With PBEsol, we obtain for IrNbO6Pb2 [Fm-3m] (remark: doubtful) an orientationally averaged electronic relative permittivity εr,∞ of 10.54 and a direction-averaged n(0) of 3.247.

With r2SCAN, we obtain for Ga2Te3 [P61] (remark: doubtful) a conduction-band effective mass of 0.80 m_0. Experiment gives Ga2Te3 (α, cubic, F-43m) an electron mass of 0.39 m_e.